Simulation summary

CaMgGaP2 (space group R-3m) by r2SCAN+rVV10 => volume per atom 21.2 Å³ per atom
kalsilite (KAlSiO4) (space group P6_3) by HSE06 hybrid DFT => calculated minimum direct energy gap 6.38 eV, density 2.58 g/cm³, E_compound − E_competing phases -47 meV per atom [observed: density 2.61 g/cm³ (kalsilite)]
Au1 Li1 Sn1 (space group F-43m) by r2SCAN meta-GGA => smallest eigenvalue of the plasma frequency tensor 7.24 eV, flat-surface absorptance averaged over the solar spectrum 20 %, −Re(ε)/Im(ε) at a wavelength of 633 nm 2.91, R at 633 nm 86 %, T_vis (daylight, 10 nm thick film) 52 %
Be1 F5 Rb1 Sr1 (space group P3m1) by r2SCAN meta-GGA => ε(0) 9.2